Simulation summary

At the RPBE level, a single Mg adatom at a close-packed step of Ir(100) shows a step-foot site energy referenced to the terrace of -0.280 eV.
At the r2SCAN+rVV10 level, a lone Pt adatom on stepped Pd(111) at the B step (triangular microfacet) (remark: the adatom is metastable, as it's lower once it enters or rearranges the surface; the slab's magnetism may be an artefact) shows a step-foot site energy referenced to the terrace of -1.023 eV.
According to r2SCAN+rVV10, a single Co adatom at a B step (with a triangular microfacet) of Au(111) has a step-foot site energy referenced to the terrace of -0.783 eV.
According to r2SCAN+rVV10, a single Cr adatom at a B step (with a triangular microfacet) of Al(111) (remark: the adatom is metastable, as it's lower once it enters or rearranges the surface) has a step-foot site energy referenced to the terrace of -0.901 eV.